Calculated properties

Q: What does r²SCAN+rVV10 give for RbTiI3 in P63/mmc?
A: The maximum local magnetic moment is 1.54 Bohr magnetons and the Js is 0.00 T.

Task: estimate the r²SCAN result for silver tin fluoride (AgSnF8) in C2/c.
Answer: formation energy from the elements -1.73 eV/atom